r2SCAN+rVV10 gives a freestanding HfO2 membrane with (011) faces and 8 cation layers, derived from the polar oIII polymorph (Pca2_1) (polar axis c, with 1 × (F⁻ added on the positive face and O replaced by F on the negative face) per 37 Å² cell) (remark: not checked against measurements) a mean bond length of F bound to 2 cations (at the polarization's negative face) of 2.19 Å, a mean Bader charge of F bound to 2 cations (at the polarization's negative face) of -0.78 e, a mean bond length of O bound to 2 cations (at the polarization's negative face) of 2.02 Å, a mean Bader charge of O bound to 2 cations (at the polarization's negative face) of -1.27 e, a mean bond length of O bound to 3 cations (at the polarization's negative face) of 2.11 Å and a mean Bader charge of O bound to 3 cations (at the polarization's negative face) of -1.31 e.